First-principles data

exchange reaction GaF₃(g) + GeH₄(g) → GaHF₂(g) + GeH₃F(g) by ωB97X-D3(BJ) → r(Ga–H) for the bond formed in the first product 1.54 Å, Mayer bond order of the new Ga-H bond in the first product 0.97, Hirshfeld charge of Ga in the first product 0.68 e, length of the new germanium–fluorine bond in the second reaction product 1.75 Å, MBO of the newly formed Ge–F bond in product 2 0.92, q(Ge) (Hirshfeld, second product) 0.41 e